Calculated properties

r2SCAN meta-GGA gives SrYO4 in Cm an isotropic shear modulus μ (Hill approximation) of 26.30 GPa, a Young's modulus (Voigt–Reuss–Hill average) of 71.72 GPa, a Voigt-Reuss-Hill Poisson ratio ν_VRH of 0.363, an aggregate compressional wave velocity VP of 5.195 km s⁻¹, a polycrystalline transverse sound velocity of 2.407 km s⁻¹ and a Debye temperature derived from elastic moduli of 329.8 K. DFT (PBEsol) gives MgBa4 in I4/m, No. 87 (remark: without LO-TO splitting) a highest-frequency Γ mode without LO–TO splitting of 160 1/cm. r²SCAN+rVV10 gives LiSrAs in P63/mmc, No. 194 a harmonic mean of the directional hole effective masses of 0.279 m_e. vdW-DF2 predicts that BiSbTe3 in C2/m, No. 12 has a ΔHf of -0.16 eV atom⁻¹. HSE06 hybrid DFT predicts that ordered Ir3Si0.5Ge0.5 in I-42m, No. 121 has a ΔHf of -0.36 eV atom⁻¹. DFT-LDA gives Te4Sb3AsI4 in Cm, No. 8 (remark: doubtful: it includes the strain energy of another functional's geometry) a ΔHf of -0.35 eV atom⁻¹. DFT (PBEsol) predicts that MnMo2Fe in F-43m, No. 216 (remark: without LO-TO splitting) has a highest-frequency Γ mode without LO–TO splitting of 227 1/cm. DFT (PBEsol) predicts that NiPt2Ru3 in P4/mmm, No. 123 (+0.75% biaxial strain in the (100) plane) has an electronic density of states near the Fermi level (within about 0.2 eV) of 1.335 states/eV per atom, a strain-induced change in total energy of 2.517 meV per atom and an average in-plane stress (σxx + σyy)/2 (tensile > 0) of 3.919 GPa. LDA+SOC gives RhSn in P63/mmc an electronic density of states near the Fermi level (within about 0.2 eV) of 0.378 states/eV per atom and an avg. Fermi velocity vF of 7.513 10⁵ m/s. DFT (PBEsol) gives Ga2Ir2Sc in I4/mmm, No. 139 (remark: without LO-TO splitting) a highest-frequency Γ mode without LO–TO splitting of 307 1/cm. PET-OMAD-S (machine-learned potential) predicts that Cd2Hg2BeS5 in Imm2, No. 44 has an isotropic shear modulus μ (Hill approximation) of 20.63 GPa, a Young's modulus (Voigt–Reuss–Hill average) of 55.90 GPa, a Voigt-Reuss-Hill Poisson ratio ν_VRH of 0.355, an aggregate compressional wave velocity VP of 3.950 km s⁻¹, a polycrystalline transverse sound velocity of 1.873 km s⁻¹ and a Debye temperature derived from elastic moduli of 222.4 K. rVV10 predicts that sulfur(VI) oxide in P21/c, No. 14 (+2.25% biaxial strain in the (001) plane, other dimensions held) (remark: without LO-TO splitting) has a highest-frequency Γ mode without LO–TO splitting of 1426 1/cm. DFT (PBEsol) predicts that ZrAuCsF6 in C2, No. 5 has a volume of 22.0 Å³ per atom. HSE06 hybrid DFT gives Ni9In2Sb in P-3m1 (remark: doubtful: the cell isn't fully relaxed) an electronic density of states near the Fermi level (within about 0.4 eV) of 0.218 states/eV per atom, a spin polarisation of the electronic states near the Fermi level of 25.88 %, a largest on-site spin moment of 0.662 Bohr magnetons and an alloy formation enthalpy from the Pm-3m parent compounds Ni3In and Ni3Sb of -45.09 meV per atom. HSE06 hybrid DFT predicts that ordered Ga0.625In0.375N in P3m1, No. 156 has a calculated VBM–CBM gap of 1.44 eV. MEAM (force field) gives C15 TiCo2 in Fd-3m (+3% biaxial strain in the (110) plane, other dimensions held) (remark: without LO-TO splitting) a highest-frequency Γ mode without LO–TO splitting of 359 1/cm.